Calculated properties

We ran revTPSS on WMoO5 [I4mm] and found that its density of states N(E) averaged over approximately E_F ± 0.2 eV is 0.383 states/eV per atom.
We ran r2SCAN on intermetallic RhCu2Al6 [I4/mmm, #139] (under an applied pressure of 3 GPa) and found that its density of states N(E) averaged over approximately E_F ± 0.2 eV is 0.314 states/eV per atom.
We ran revPBE on delafossite CoO2Pd [R-3m, #166] (remark: doubtful) and found that its density of states N(E) averaged over approximately E_F ± 0.2 eV is 0.147 states/eV per atom.
We ran PBE on TaC (tantalum carbide) [P6_3/mmc, #194] and found that its density of states N(E) averaged over approximately E_F ± 0.2 eV is 0.445 states/eV per atom.
We ran PBEsol on Co3GeHf3Si2 [P-6, #174] (applied [11-20]–[0001] shear of +6.75%) and found that its density of states N(E) averaged over approximately E_F ± 0.2 eV is 0.676 states/eV per atom, its maximum site-projected spin moment is 0.000 μ_B, its E_strain is 26.75 meV atom⁻¹ and its τ is 8.894 GPa.
When intermetallic PtCu2Ti [F-43m, #216] is calculated with PBE, the density of states N(E) averaged over approximately E_F ± 0.2 eV is 0.867 states/eV per atom and the mean Fermi velocity ⟨v_F⟩ is 3.342 10⁵ m/s.
We ran PBE on Sr2ZnOsO6 (strontium zinc osmium oxide) [P4/mmm, #123] and found that its density of states N(E) averaged over approximately E_F ± 0.2 eV is 0.605 states/eV per atom.
When intermetallic Eu2HgBi [Fm-3m, #225] is calculated with LDA (remark: doubtful), the density of states N(E) averaged over approximately E_F ± 0.2 eV is 0.667 states/eV per atom and the spin polarization around the Fermi energy is 37.94 %.
We ran revPBE on BaCaNb2O6 [P4/mmm] (+0.75% biaxial strain in the (110) plane) and found that its density of states N(E) averaged over approximately E_F ± 0.2 eV is 0.251 states/eV per atom.
We ran PBE+D3(BJ) on SSe2V2 [P-3m1, #164] (under an applied pressure of 4 GPa) and found that its density of states N(E) averaged over approximately E_F ± 0.2 eV is 0.698 states/eV per atom and its maximum site-projected spin moment is 0.000 μ_B.
When Zr3C2 (zirconium carbide) [P6_3/mmc, #194] is calculated with SCAN, the density of states N(E) averaged over approximately E_F ± 0.2 eV is 0.232 states/eV per atom.
When CGe2Si [P3m1, #156] is calculated with r²SCAN+rVV10, the density of states N(E) averaged over approximately E_F ± 0.2 eV is 0.345 states/eV per atom and the mean Fermi velocity ⟨v_F⟩ is 7.367 10⁵ m/s.
When NbReS4 (niobium rhenium sulfide) [P-6m2, #187] is calculated with r2SCAN, the density of states N(E) averaged over approximately E_F ± 0.2 eV is 0.710 states/eV per atom.
In the lab, unstrained MnTe (NiAs type, P63/mmc) shows an ordered moment of 5 μB (for Mn). We ran LDA on MnTe [P63/mmc] (+1.2% biaxial strain in the (0001) plane) and found that its density of states N(E) averaged over approximately E_F ± 0.2 eV is 1.171 states/eV per atom, its mean Fermi velocity ⟨v_F⟩ is 2.403 10⁵ m/s, its spin polarization around the Fermi energy is -24.51 %, its maximum site-projected spin moment is 1.745 μ_B, its E_strain is 2.177 meV atom⁻¹ and its ⟨σ_∥⟩ (tension positive) is 1.864 GPa.
We ran PBEsol on TaMo2CrN4 (tantalum molybdenum chromium nitride) [P3m1, #156] (remark: doubtful) and found that its density of states N(E) averaged over approximately E_F ± 0.2 eV is 0.397 states/eV per atom.
We ran PBE on intermetallic Ag6AlBi [Pmm2, #25] and found that its density of states N(E) averaged over approximately E_F ± 0.2 eV is 0.292 states/eV per atom.
We ran PBEsol on CaBe2Ge2-type As2Pt2Sr (+3% biaxial strain in (001), no Poisson relaxation) and found that its density of states N(E) averaged over approximately E_F ± 0.2 eV is 0.620 states/eV per atom and its ⟨σ_∥⟩ (tension positive) is 5.933 GPa.
We ran PBEsol on NbMnN (niobium manganese nitride) [I-4m2, #119] and found that its density of states N(E) averaged over approximately E_F ± 0.2 eV is 0.682 states/eV per atom, its spin polarization around the Fermi energy is -30.37 % and its maximum site-projected spin moment is 3.106 μ_B.
When Sc4IrCuAl2 [R-3m] is calculated with PBE, the density of states N(E) averaged over approximately E_F ± 0.2 eV is 0.601 states/eV per atom.
We ran PBEsol on a nanosheet of CIY (uniaxially strained by +1.5% along a shortest lattice vector) and found that its density of states N(E) averaged over approximately E_F ± 0.2 eV is 0.271 states/eV per atom, its E_strain is 1.249 meV atom⁻¹ and its uniaxial stress as force per unit width (positive for tension) is 1.504 N/m.
When W4Mo [R-3m] is calculated with LDA, the density of states N(E) averaged over approximately E_F ± 0.2 eV is 0.512 states/eV per atom.
We ran PBE on Cd5Sn [R32] (+2% biaxial strain in the (0001) plane) and found that its density of states N(E) averaged over approximately E_F ± 0.2 eV is 0.447 states/eV per atom and its ⟨σ_∥⟩ (tension positive) is 1.056 GPa.
We ran PBEsol on Ta3Li [Pm-3n] and found that its density of states N(E) averaged over approximately E_F ± 0.2 eV is 1.202 states/eV per atom.
We ran SCAN on FeCoPtNi [Pmmm] (+1.6% biaxial strain in the (001) plane) and found that its density of states N(E) averaged over approximately E_F ± 0.2 eV is 0.450 states/eV per atom, its mean Fermi velocity ⟨v_F⟩ is 4.845 10⁵ m/s, its spin polarization around the Fermi energy is -33.69 % and its maximum site-projected spin moment is 3.250 μ_B.